| crystal | symmetry | case | functional | remark | specific surface energy [J m⁻²] |
|---|---|---|---|---|---|
| tetragonal CaCO(100) surface | I4mm, No. 107 | thickness t = 7.2 Å | PBE+D3 | doubtful: it includes the strain energy of another functional's geometry | 0.6 |